Simulation summary

| crystal | symmetry | method | result |
|---|---|---|---|
| silver mercury aluminum telluride (AgHg₂AlTe₄) | I4̄2m, tetragonal | r2SCAN+rVV10 | DOS-weighted average of E − E_VBM over occupied Te 5s states -11.26 eV; n(Te 5p) per atom summed over filled states 4.7; DOS-weighted average of E − E_VBM over occupied Te 5p states -2.51 eV |
| cesium gallium telluride (CsGaTe₂) | C2/c, monoclinic | r2SCAN+rVV10 | DOS-weighted average of E − E_VBM over occupied Te 5s states -10.33 eV; n(Te 5p) per atom summed over filled states 4.6; DOS-weighted average of E − E_VBM over occupied Te 5p states -1.59 eV |
| gamma-GeTe | Pnma | r2SCAN+rVV10 | DOS-weighted average of E − E_VBM over occupied Te 5p states -3.27 eV |
| CsAuSiSe₃ | C2/m, monoclinic | r2SCAN+rVV10 | DOS-weighted average of E − E_VBM over occupied Se 4p states -2.54 eV |
| holmium silver telluride (HoAgTe₂) | P4̄2₁m, tetragonal | r2SCAN+rVV10 | DOS-weighted average of E − E_VBM over occupied Te 5p states -2.65 eV |
| Na2AgBiBr6 | R3 | r2SCAN+rVV10 | DOS-weighted average of E − E_VBM over occupied Br 4p states -2.09 eV |
| CsNa2InBr6 | R3 | r2SCAN+rVV10 | DOS-weighted average of E − E_VBM over occupied Br 4p states -1.05 eV |
| Rb₂MnSiTe₄ | I4̄2m, tetragonal | r2SCAN+rVV10 | DOS-weighted average of E − E_VBM over occupied Te 5s states -10.38 eV; n(Te 5p) per atom summed over filled states 4.7; DOS-weighted average of E − E_VBM over occupied Te 5p states -1.77 eV |
| silver lead magnesium chloride (Ag₂PbMgCl₆) | R3, rhombohedral | r2SCAN+rVV10 | DOS-weighted average of E − E_VBM over occupied Cl 3p states -2.83 eV |
| BaRuV2O8 | P-3 | r2SCAN | DOS-weighted average of E − E_VBM over occupied O 2p states -3.85 eV |
| barium cerium silver selenide (Ba₂CeAg₂Se₅) | C2/m, monoclinic | r2SCAN+rVV10 | DOS-weighted average of E − E_VBM over occupied Ce 4f states -0.99 eV; n(Se 4p) per atom summed over filled states 4.9; DOS-weighted average of E − E_VBM over occupied Se 4p states -2.14 eV |
| Ba3YAs3 | P21/c | r2SCAN+rVV10 | DOS-weighted average of E − E_VBM over occupied As 4p states -0.77 eV |
| In₅Se₅Cl | P2₁/m, monoclinic | r2SCAN+rVV10 | DOS-weighted average of E − E_VBM over occupied Cl 3p states -3.44 eV |
| CsRb3Np2S6 | C2/m | r2SCAN+rVV10 | DOS-weighted average of E − E_VBM over occupied Np 5f states -0.82 eV; n(S 3p) per atom summed over filled states 4.8; DOS-weighted average of E − E_VBM over occupied S 3p states -1.77 eV |
| C₁₀H₁₆Ga₂ | P2₁/c, monoclinic | r2SCAN+rVV10 | DOS-weighted average of E − E_VBM over occupied H 1s states -5.42 eV |
| zinc indium selenide | P3m1, trigonal | r2SCAN+rVV10 | DOS-weighted average of E − E_VBM over occupied Se 4p states -2.86 eV |